Relaxed structures from a DFT study of interstitial Li at the threading edge (a-type) dislocation in AlN (P63mc)

They can include metastable forms and reference structures, such as a clean host or a free molecule. Learned potentials proposed many of the starting structures, and made any amorphous part.

The defect in the dipole's cell (Al340LiN340, charge -3), relaxed in r2SCAN:
681
Lattice="26.4386 0 -0.0002 1.6211 26.9622 -0.0001 0 0 9.9566" pbc="T T T"
Al 25.103 16.402 0.007
Al 1.55 16.656 0
Al 4.49 16.852 0.001
Al 23.632 19.02 0.04
Al 26.409 19.294 0.013
Al 2.916 19.497 0.007
Al 5.934 19.619 0.001
Al 27.562 22.08 0.024
Al 4.263 22.235 0.003
Al 25.564 24.537 0.016
Al 2.467 24.767 0
Al 24.438 21.733 0.061
N 20.825 19.034 1.706
N 20.026 21.891 1.743
N 8.984 9.048 1.827
N 22.19 16.26 1.833
N 19.296 16.427 1.814
N 16.402 16.684 1.848
N 23.568 19.038 1.83
N 17.981 19.346 1.805
N 16.822 22.126 1.833
N 22.193 0.129 1.899
N 18.919 0.152 1.89
N 25.521 0.278 1.904
N 2.402 0.449 1.902
N 15.584 0.355 1.885
N 5.709 0.615 1.901
N 12.266 0.566 1.89
N 8.986 0.674 1.897
N 20.571 2.799 1.893
N 23.805 2.821 1.9
N 0.65 2.947 1.902
N 17.331 2.877 1.893
N 3.967 3.119 1.903
N 14.024 3.064 1.894
N 7.324 3.317 1.903
N 10.67 3.293 1.899
N 19.015 5.501 1.892
N 22.187 5.47 1.894
N 25.373 5.52 1.899
N 15.813 5.615 1.897
N 2.165 5.653 1.905
N 12.528 5.835 1.906
N 5.466 5.871 1.913
N 8.985 6.243 1.936
N 20.662 8.18 1.883
N 23.721 8.183 1.887
N 17.621 8.265 1.882
N 26.773 8.277 1.892
N 14.63 8.438 1.88
N 3.336 8.462 1.889
N 11.753 8.72 1.86
N 6.209 8.751 1.864
N 19.213 10.944 1.869
N 22.192 10.886 1.873
N 25.175 10.945 1.882
N 1.686 11.116 1.887
N 16.269 11.11 1.872
N 13.37 11.347 1.871
N 4.59 11.363 1.881
N 7.488 11.605 1.865
N 10.48 11.598 1.862
N 20.716 13.615 1.852
N 23.669 13.611 1.866
N 17.794 13.781 1.856
N 26.596 13.776 1.883
N 3.065 14.01 1.887
N 14.89 14.01 1.865
N 5.992 14.218 1.88
N 11.971 14.216 1.87
N 8.983 14.288 1.874
N 25.097 16.42 1.882
N 1.553 16.668 1.888
N 4.49 16.862 1.887
N 13.469 16.869 1.864
N 7.478 16.964 1.883
N 10.485 16.966 1.875
N 26.414 19.316 1.892
N 2.925 19.502 1.893
N 15.031 19.526 1.851
N 5.939 19.622 1.89
N 12.022 19.634 1.871
N 8.982 19.667 1.883
N 24.486 21.92 1.861
N 27.571 22.075 1.91
N 4.272 22.228 1.899
N 7.413 22.318 1.892
N 10.549 22.331 1.883
N 13.682 22.265 1.868
N 22.165 24.35 1.892
N 18.739 24.605 1.86
N 25.611 24.582 1.922
N 2.487 24.753 1.903
N 15.433 24.825 1.872
N 5.751 24.904 1.899
N 8.979 24.982 1.893
N 12.193 24.956 1.884
Al 20.71 15.403 2.449
Al 17.796 15.584 2.445
Al 22.228 18.042 2.421
Al 19.346 18.222 2.39
Al 16.472 18.489 2.44
Al 18.334 21.119 2.391
Al 15.223 21.31 2.44
Al 20.376 23.635 2.415
Al 17.038 23.892 2.437
Al 22.185 1.928 2.475
Al 18.943 1.956 2.469
Al 15.647 2.142 2.469
Al 25.469 2.056 2.482
Al 2.338 2.229 2.483
Al 5.672 2.41 2.481
Al 12.317 2.361 2.472
Al 8.993 2.481 2.476
Al 20.593 4.594 2.477
Al 23.786 4.615 2.481
Al 0.575 4.731 2.486
Al 17.394 4.672 2.475
Al 14.136 4.849 2.479
Al 3.852 4.899 2.488
Al 7.221 5.103 2.503
Al 10.788 5.074 2.504
Al 19.114 7.298 2.479
Al 22.191 7.267 2.481
Al 25.275 7.316 2.486
Al 1.904 7.441 2.491
Al 16.061 7.409 2.481
Al 4.903 7.63 2.494
Al 13.065 7.6 2.486
Al 7.721 7.932 2.5
Al 10.231 7.908 2.495
Al 20.687 9.977 2.475
Al 23.698 9.981 2.481
Al 17.695 10.066 2.474
Al 26.697 10.076 2.488
Al 14.744 10.24 2.475
Al 3.216 10.26 2.489
Al 6.117 10.522 2.485
Al 11.844 10.499 2.477
Al 8.982 10.745 2.48
Al 19.218 12.74 2.463
Al 22.192 12.68 2.469
Al 25.169 12.741 2.482
Al 1.67 12.918 2.489
Al 16.284 12.914 2.465
Al 13.375 13.141 2.472
Al 4.583 13.152 2.487
Al 7.501 13.356 2.487
Al 10.463 13.351 2.482
Al 23.675 15.401 2.471
Al 26.595 15.579 2.492
Al 3.064 15.809 2.49
Al 14.893 15.812 2.461
Al 6.002 15.995 2.489
Al 11.959 15.994 2.475
Al 8.982 16.06 2.484
Al 25.014 18.242 2.502
Al 1.48 18.471 2.497
Al 4.45 18.649 2.491
Al 7.467 18.746 2.484
Al 10.497 18.749 2.476
Al 13.509 18.659 2.462
Al 21.223 20.65 2.467
Al 25.997 21.083 2.494
Al 2.724 21.281 2.491
Al 5.857 21.406 2.483
Al 12.103 21.42 2.463
Al 8.982 21.452 2.475
Al 23.985 23.534 2.484
Al 27.304 23.832 2.481
Al 4.145 24.005 2.48
Al 13.789 24.048 2.455
Al 7.377 24.104 2.477
Al 10.581 24.119 2.469
Al 22.177 26.178 2.462
Al 25.508 26.338 2.486
Al 18.834 26.385 2.452
Al 2.394 26.524 2.482
Al 15.51 26.609 2.458
Al 5.703 26.688 2.479
Al 12.229 26.749 2.467
Al 8.978 26.775 2.474
N 21.134 20.705 4.241
N 10.262 7.823 4.348
N 8.98 10.714 4.336
N 19.205 12.712 4.349
N 20.703 15.372 4.327
N 23.686 15.355 4.347
N 17.765 15.541 4.33
N 14.866 15.781 4.35
N 22.239 18.012 4.289
N 19.295 18.168 4.256
N 16.435 18.459 4.328
N 18.24 21.121 4.286
N 15.183 21.311 4.344
N 20.352 23.708 4.329
N 18.938 1.99 4.381
N 22.19 1.957 4.388
N 25.471 2.082 4.392
N 15.637 2.182 4.379
N 2.343 2.263 4.392
N 5.677 2.44 4.395
N 12.306 2.395 4.386
N 8.991 2.508 4.391
N 20.595 4.609 4.382
N 23.789 4.631 4.385
N 0.573 4.749 4.389
N 17.394 4.691 4.381
N 3.849 4.923 4.394
N 14.135 4.874 4.385
N 7.235 5.135 4.399
N 10.763 5.113 4.395
N 19.118 7.294 4.372
N 22.192 7.264 4.375
N 25.273 7.313 4.378
N 1.891 7.433 4.378
N 16.072 7.4 4.37
N 4.871 7.605 4.372
N 13.093 7.575 4.365
N 7.69 7.839 4.35
N 17.688 10.045 4.363
N 20.684 9.96 4.364
N 23.701 9.963 4.37
N 26.705 10.056 4.375
N 3.223 10.237 4.376
N 14.735 10.215 4.364
N 6.121 10.491 4.364
N 11.836 10.469 4.358
N 22.192 12.651 4.355
N 25.183 12.71 4.368
N 1.689 12.889 4.377
N 16.261 12.88 4.354
N 4.6 13.126 4.374
N 13.355 13.112 4.36
N 7.508 13.333 4.361
N 10.451 13.327 4.356
N 26.617 15.54 4.376
N 3.083 15.783 4.379
N 6.014 15.976 4.373
N 8.979 16.043 4.366
N 11.942 15.973 4.359
N 25.056 18.172 4.38
N 1.502 18.447 4.385
N 4.463 18.636 4.382
N 13.487 18.642 4.353
N 7.469 18.737 4.376
N 10.489 18.739 4.367
N 26.115 21.099 4.397
N 2.755 21.288 4.395
N 5.867 21.411 4.386
N 12.088 21.422 4.365
N 8.981 21.456 4.377
N 23.929 23.569 4.42
N 17.018 23.928 4.354
N 27.321 23.881 4.398
N 4.156 24.033 4.393
N 7.381 24.122 4.386
N 10.577 24.135 4.377
N 13.776 24.07 4.366
N 22.173 26.226 4.385
N 18.819 26.442 4.365
N 25.503 26.358 4.4
N 2.404 26.565 4.394
N 15.497 26.648 4.372
N 5.711 26.72 4.391
N 8.979 26.8 4.386
N 12.222 26.776 4.38
Al 18.918 0.16 4.946
Al 15.592 0.373 4.949
Al 12.543 5.84 4.941
Al 5.447 5.878 4.947
Al 8.981 6.297 4.865
Al 8.982 8.991 4.949
Al 17.788 13.772 4.948
Al 22.204 16.304 4.936
Al 19.297 16.433 4.927
Al 16.405 16.67 4.935
Al 20.839 19.028 4.9
Al 18.011 19.334 4.899
Al 15.042 19.516 4.941
Al 19.949 21.888 4.909
Al 16.817 22.121 4.929
Al 13.684 22.266 4.948
Al 22.166 24.341 4.938
Al 18.755 24.622 4.941
Al 15.444 24.84 4.945
Al 22.19 0.128 4.96
Al 25.502 0.274 4.97
Al 2.393 0.469 4.971
Al 5.706 0.632 4.966
Al 12.271 0.582 4.954
Al 8.987 0.688 4.96
Al 20.574 2.804 4.96
Al 23.803 2.83 4.965
Al 17.334 2.889 4.956
Al 0.641 2.959 4.968
Al 3.96 3.14 4.966
Al 14.03 3.083 4.955
Al 7.322 3.338 4.958
Al 10.672 3.315 4.953
Al 19.021 5.505 4.96
Al 22.188 5.475 4.964
Al 25.366 5.528 4.967
Al 15.826 5.621 4.956
Al 2.15 5.662 4.965
Al 20.664 8.179 4.964
Al 23.719 8.184 4.969
Al 17.627 8.26 4.963
Al 26.767 8.275 4.973
Al 14.639 8.424 4.964
Al 3.325 8.451 4.975
Al 6.211 8.717 4.965
Al 11.751 8.687 4.959
Al 19.211 10.941 4.96
Al 22.192 10.886 4.964
Al 25.176 10.942 4.972
Al 1.688 11.108 4.976
Al 16.265 11.096 4.96
Al 4.597 11.346 4.974
Al 13.361 11.327 4.962
Al 7.495 11.58 4.971
Al 10.469 11.572 4.966
Al 20.717 13.623 4.95
Al 23.669 13.615 4.966
Al 26.597 13.773 4.975
Al 3.07 14 4.976
Al 14.882 13.994 4.954
Al 5.998 14.204 4.975
Al 11.96 14.199 4.964
Al 8.981 14.276 4.969
Al 25.078 16.434 4.967
Al 1.539 16.664 4.979
Al 4.485 16.852 4.979
Al 13.466 16.856 4.955
Al 7.475 16.956 4.974
Al 10.482 16.957 4.966
Al 23.545 19.226 4.962
Al 26.356 19.319 4.976
Al 2.899 19.497 4.984
Al 5.927 19.618 4.979
Al 12.026 19.628 4.959
Al 8.979 19.664 4.97
Al 24.271 21.634 4.988
Al 27.542 22.084 4.977
Al 4.258 22.235 4.979
Al 7.407 22.323 4.972
Al 10.549 22.335 4.962
Al 25.554 24.516 4.965
Al 2.465 24.767 4.975
Al 5.742 24.918 4.971
Al 8.978 24.993 4.965
Al 12.198 24.967 4.956
N 20.77 18.884 6.694
N 19.749 22.03 6.728
N 11.752 8.721 6.838
N 6.209 8.751 6.842
N 8.983 9.048 6.805
N 19.212 10.941 6.847
N 16.266 11.104 6.85
N 13.368 11.346 6.849
N 7.487 11.606 6.844
N 10.479 11.598 6.84
N 20.715 13.607 6.829
N 23.671 13.606 6.845
N 17.784 13.766 6.834
N 14.887 14.007 6.844
N 11.968 14.215 6.848
N 22.199 16.24 6.801
N 19.265 16.389 6.805
N 25.084 16.426 6.847
N 16.391 16.679 6.826
N 13.461 16.868 6.842
N 17.952 19.349 6.79
N 15.011 19.526 6.829
N 12.013 19.634 6.85
N 16.752 22.134 6.826
N 13.659 22.268 6.847
N 18.706 24.669 6.847
N 22.191 0.122 6.879
N 18.915 0.163 6.867
N 25.515 0.265 6.882
N 2.401 0.447 6.88
N 15.574 0.375 6.863
N 5.708 0.615 6.879
N 12.262 0.57 6.868
N 8.984 0.676 6.875
N 20.574 2.8 6.872
N 23.805 2.818 6.878
N 0.648 2.942 6.881
N 17.33 2.881 6.871
N 3.966 3.118 6.881
N 14.021 3.07 6.872
N 7.323 3.317 6.882
N 10.669 3.295 6.878
N 19.015 5.501 6.87
N 22.188 5.469 6.872
N 25.373 5.519 6.877
N 15.812 5.616 6.875
N 2.164 5.652 6.883
N 12.527 5.837 6.884
N 5.465 5.871 6.891
N 8.985 6.243 6.915
N 20.662 8.179 6.861
N 23.722 8.182 6.866
N 17.62 8.264 6.86
N 26.773 8.276 6.869
N 14.628 8.436 6.858
N 3.336 8.462 6.867
N 22.192 10.884 6.851
N 25.175 10.943 6.86
N 1.684 11.117 6.865
N 4.589 11.363 6.86
N 26.593 13.779 6.861
N 3.063 14.012 6.865
N 5.99 14.219 6.858
N 8.981 14.288 6.853
N 1.546 16.671 6.867
N 4.486 16.863 6.866
N 7.475 16.964 6.861
N 10.481 16.965 6.854
N 23.522 19.093 6.921
N 26.392 19.319 6.863
N 2.916 19.506 6.87
N 5.933 19.623 6.867
N 8.977 19.667 6.861
N 27.548 22.08 6.876
N 4.265 22.229 6.876
N 7.408 22.318 6.87
N 10.54 22.332 6.861
N 22.152 24.351 6.868
N 25.592 24.541 6.881
N 2.483 24.749 6.882
N 15.422 24.836 6.851
N 5.749 24.903 6.877
N 8.977 24.983 6.871
N 12.189 24.959 6.863
N 24.312 21.831 6.989
Li 20.821 20.633 7.239
Al 18.944 1.962 7.447
Al 15.641 2.154 7.448
Al 19.216 12.736 7.44
Al 22.192 12.677 7.447
Al 16.277 12.905 7.444
Al 20.706 15.396 7.417
Al 23.675 15.391 7.449
Al 17.774 15.563 7.428
Al 14.884 15.81 7.438
Al 22.156 18.007 7.396
Al 19.309 18.195 7.379
Al 16.452 18.488 7.413
Al 13.497 18.657 7.441
Al 18.274 21.142 7.377
Al 15.189 21.309 7.424
Al 12.09 21.42 7.443
Al 20.322 23.637 7.389
Al 17.032 23.901 7.407
Al 10.578 24.12 7.447
Al 13.784 24.051 7.433
Al 22.165 26.181 7.437
Al 18.822 26.418 7.438
Al 15.507 26.616 7.437
Al 12.227 26.751 7.445
Al 22.186 1.924 7.453
Al 25.466 2.049 7.46
Al 2.338 2.228 7.461
Al 5.671 2.41 7.459
Al 12.315 2.364 7.45
Al 8.992 2.482 7.455
Al 20.595 4.594 7.455
Al 23.786 4.613 7.459
Al 0.574 4.729 7.463
Al 17.394 4.675 7.454
Al 3.851 4.899 7.466
Al 14.134 4.853 7.458
Al 7.221 5.104 7.481
Al 10.786 5.076 7.483
Al 19.114 7.298 7.457
Al 22.191 7.266 7.459
Al 25.275 7.315 7.464
Al 1.904 7.441 7.47
Al 16.06 7.409 7.459
Al 4.902 7.63 7.472
Al 13.064 7.6 7.464
Al 7.72 7.932 7.478
Al 10.231 7.909 7.473
Al 20.687 9.976 7.453
Al 23.699 9.979 7.459
Al 17.694 10.064 7.452
Al 26.697 10.075 7.466
Al 14.742 10.238 7.454
Al 3.215 10.261 7.467
Al 6.116 10.523 7.463
Al 11.842 10.499 7.455
Al 8.981 10.745 7.458
Al 25.17 12.737 7.46
Al 1.668 12.92 7.466
Al 13.372 13.139 7.45
Al 4.581 13.153 7.466
Al 7.499 13.356 7.465
Al 10.46 13.35 7.46
Al 26.588 15.581 7.464
Al 3.06 15.811 7.468
Al 5.999 15.995 7.467
Al 11.953 15.992 7.453
Al 8.978 16.059 7.462
Al 25.019 18.216 7.466
Al 1.472 18.473 7.467
Al 4.444 18.651 7.468
Al 7.462 18.746 7.462
Al 10.491 18.748 7.454
Al 26.036 21.081 7.472
Al 2.718 21.284 7.465
Al 5.852 21.406 7.461
Al 8.977 21.452 7.454
Al 23.96 23.586 7.464
Al 27.305 23.835 7.463
Al 4.145 24.006 7.459
Al 7.376 24.104 7.455
Al 25.503 26.318 7.454
Al 2.394 26.522 7.46
Al 5.703 26.688 7.457
Al 8.977 26.776 7.452
Al 23.171 20.63 8.023
N 21.421 20.758 9.047
N 19.117 7.294 9.35
N 16.072 7.4 9.348
N 4.872 7.605 9.35
N 13.093 7.575 9.344
N 7.691 7.839 9.329
N 10.263 7.823 9.326
N 17.687 10.045 9.341
N 20.684 9.959 9.342
N 23.702 9.962 9.348
N 14.735 10.216 9.343
N 6.122 10.491 9.342
N 11.837 10.469 9.337
N 8.981 10.714 9.315
N 22.193 12.648 9.333
N 19.205 12.712 9.327
N 25.187 12.704 9.346
N 16.263 12.883 9.334
N 13.356 13.113 9.338
N 7.509 13.333 9.339
N 10.452 13.327 9.335
N 23.698 15.346 9.329
N 20.709 15.364 9.3
N 17.772 15.549 9.314
N 26.631 15.526 9.349
N 14.869 15.782 9.328
N 8.981 16.043 9.344
N 11.944 15.973 9.337
N 22.254 17.969 9.268
N 25.132 18.129 9.335
N 19.341 18.195 9.262
N 16.452 18.46 9.305
N 13.494 18.642 9.333
N 10.493 18.739 9.345
N 18.328 21.118 9.296
N 15.207 21.308 9.33
N 12.096 21.421 9.346
N 20.373 23.712 9.315
N 17.029 23.923 9.327
N 13.781 24.067 9.345
N 18.938 1.992 9.36
N 22.192 1.959 9.365
N 25.472 2.084 9.368
N 15.637 2.182 9.36
N 2.344 2.263 9.37
N 5.678 2.44 9.373
N 12.307 2.394 9.365
N 8.992 2.507 9.369
N 20.596 4.61 9.36
N 23.789 4.632 9.363
N 0.574 4.749 9.367
N 17.394 4.692 9.36
N 3.849 4.922 9.372
N 14.135 4.874 9.364
N 7.235 5.135 9.377
N 10.763 5.113 9.374
N 22.192 7.264 9.353
N 25.273 7.313 9.356
N 1.892 7.432 9.357
N 26.706 10.054 9.353
N 3.224 10.235 9.354
N 1.694 12.883 9.354
N 4.602 13.124 9.352
N 3.091 15.778 9.356
N 6.017 15.975 9.351
N 1.532 18.438 9.355
N 4.473 18.636 9.358
N 7.474 18.737 9.353
N 26.161 21.066 9.363
N 2.763 21.288 9.368
N 5.87 21.411 9.363
N 8.984 21.456 9.356
N 23.943 23.615 9.381
N 27.32 23.874 9.379
N 4.157 24.033 9.371
N 7.383 24.123 9.364
N 10.579 24.134 9.356
N 22.174 26.234 9.362
N 18.823 26.444 9.354
N 25.509 26.361 9.369
N 2.404 26.564 9.371
N 15.5 26.646 9.352
N 5.712 26.72 9.37
N 8.98 26.8 9.365
N 12.224 26.775 9.358
Al 8.981 6.297 9.844
Al 20.915 19.097 9.771
Al 20.121 21.86 9.76
Al 22.195 0.132 9.936
Al 18.921 0.163 9.927
Al 25.505 0.279 9.948
Al 15.593 0.372 9.93
Al 2.393 0.469 9.949
Al 5.707 0.632 9.944
Al 12.273 0.58 9.932
Al 8.988 0.687 9.938
Al 20.574 2.805 9.938
Al 23.805 2.831 9.943
Al 17.334 2.89 9.934
Al 0.641 2.96 9.946
Al 3.96 3.139 9.945
Al 14.03 3.082 9.935
Al 7.323 3.337 9.936
Al 10.673 3.315 9.932
Al 19.021 5.506 9.939
Al 22.188 5.475 9.943
Al 25.367 5.528 9.945
Al 15.826 5.622 9.934
Al 2.15 5.662 9.943
Al 12.544 5.84 9.92
Al 5.447 5.878 9.925
Al 20.664 8.179 9.943
Al 23.719 8.183 9.947
Al 17.627 8.26 9.941
Al 14.639 8.424 9.943
Al 6.212 8.716 9.943
Al 11.751 8.687 9.938
Al 8.983 8.99 9.928
Al 19.211 10.941 9.938
Al 22.192 10.884 9.943
Al 16.265 11.097 9.939
Al 13.361 11.328 9.941
Al 7.496 11.58 9.949
Al 10.47 11.572 9.945
Al 20.718 13.619 9.928
Al 23.674 13.606 9.945
Al 17.791 13.775 9.927
Al 14.883 13.995 9.933
Al 11.961 14.199 9.942
Al 8.982 14.276 9.948
Al 22.208 16.275 9.926
Al 19.313 16.44 9.893
Al 16.408 16.671 9.915
Al 13.468 16.856 9.934
Al 10.484 16.957 9.945
Al 18.029 19.331 9.878
Al 15.053 19.513 9.921
Al 12.031 19.628 9.939
Al 8.983 19.664 9.949
Al 16.86 22.116 9.895
Al 10.554 22.334 9.941
Al 13.698 22.264 9.927
Al 22.182 24.358 9.919
Al 18.765 24.614 9.903
Al 15.451 24.833 9.919
Al 8.979 24.993 9.943
Al 12.202 24.965 9.933
Al 26.767 8.273 9.951
Al 3.326 8.45 9.953
Al 25.178 10.938 9.951
Al 1.69 11.104 9.954
Al 4.598 11.345 9.952
Al 26.604 13.764 9.955
Al 3.073 13.996 9.955
Al 6 14.203 9.953
Al 7.478 16.956 9.952
Al 7.41 22.323 9.95
Al 5.743 24.918 9.95
